Simulation summary

At the PBE level, SnSi5C6 (Cm) shows a lowest optical-branch frequency at the BZ center (negative for an imaginary mode) of 183.9 cm⁻¹.

According to WC, a free-standing 2D crystal of ordered W0.5Mo0.5S2 (on the lattice of WMoSe4) has a calculated bandgap of 0.99 eV.

According to HSEsol, In3Ga2AlSb6 (C222) has a calculated bandgap of 0.49 eV.

At the PBE+U level, K2Cr2MnO7 (P21) shows an E_form of -1.99 eV/atom.